ωB97M-V/C-PCM//B3LYP-D4 run on aq. reaction producing SiF(OH)(CH3)2 + H2O from Si(OH)2(CH3)2 + HF, undissociated species, c = 1 mol/L, pure H2O as implicit solvent only (remark: checked against only a few measurements) finished: free energy of reaction ΔG_r (T = 25 °C) = -40.1 kJ/mol
PW6B95-D3(BJ)//ωB97X-D3(BJ) run on gas-phase reaction of RhCl(CO) with SiH2Cl2 giving the oxidative-addition product Rh(SiH2Cl)Cl2(CO) (remark: the same calculation in ωB97M-V missed its lab check on activation energies; a lower saddle may exist) finished: singlet TS enthalpy at 298 K with respect to the isolated reactants (step 1 of 2) = -33.8 kJ/mol